formula & symmetry & case & theory & result \\
\hline
trigonal Ag3SrSb2 & P-3m1, trigonal & - & derived from r2SCAN and from the RPA on the volume (on r2SCAN's orbitals) & RPA-induced shrinkage 1.9 % \\
CrAl3 & I4/mmm & no spin & r²SCAN & average volume per atom 13.9 Å³/atom \\
orthorhombic BeTi4N2 & Cmcm, orthorhombic & - & r²SCAN & average volume per atom 11.6 Å³/atom \\
tetragonal PtFe4 & I4/m, tetragonal & - & r²SCAN & highest magnetic moment on any atom 2.96 Bohr magnetons; Js 2.20 T; magnitude of the spin polarisation P at the Fermi energy 55 %; energy of the lowest non-ferromagnetic order relative to the ferromagnetic state 129 meV per magnetic atom \\